Calculated properties

Task: estimate the r²SCAN result for C2 Ca1 Mn2 (space group I4/mmm).
Answer: orbital-resolved DOS at EF for Ca 3d (eV⁻¹ per Ca atom) 0.13, orbital-resolved DOS at EF for Mn 3d (eV⁻¹ per Mn atom) 0.43 and orbital-resolved DOS at EF for C 2p (eV⁻¹ per C atom) 0.11

Q: What does HSE give for Ag2 Ba1 Ca1 P2 (space group P-3m1)?
A: The calculated energy gap is 0.56 eV.

Q: What does r²SCAN shifted to the HSE06 gap give for Bi2 K1 O5 Rb3 (space group Cm)?
A: The long-wavelength limit of the optical refractive index n∞ is 1.82, the optical permittivity ε_opt is 3.32, the real part of the complex refractive index at 589 nm is 1.88, the double refraction at long wavelengths is 0.078, the birefringence at a wavelength of 589 nm is 0.091 and the Abbe number Vd is 20.

Q: What does r²SCAN give for In12 Mg1 Sr2 (space group P4/nbm)?
A: The density of states at the Fermi energy is 0.21 per eV per atom.